Computed values

crystal; symmetry; theory; calculated band gap [eV]
BaSrAuAs; F-43m, #216; r²SCAN+rVV10; 0.76